Computed values

We ran r2SCAN + Landauer transport on the fcc Rh(111) / Al-terminated θ-CuAl2(110) junction (listed from the bottom up, matched at 3:1 surface cells, strained by up to 2.6%, close-packed rows parallel) (remark: this method missed its lab check on sharp joins of pure metals; an idealized interface; it has moments that may be an artifact) and found that its RA is 1.65 fΩ m², its mean probability of electron backscattering into the lower Rh for incidence from that side is 81.1 %, its average electron reflection probability on incidence from the upper CuAl2 is 53.7 % and its Landauer conductance per unit area is 0.4086 ×10¹⁵ S/m².
We ran PBEsol+SOC + Landauer transport on the Σ11 (332)[1-10] symmetric tilt grain boundary in bcc Ta (remark: the same calculation in r2SCAN missed its lab check) and found that its RA is 0.686 fΩ m², its average reflection probability R is 54.6 % and its Landauer conductance per unit area is 0.7962 ×10¹⁵ S/m².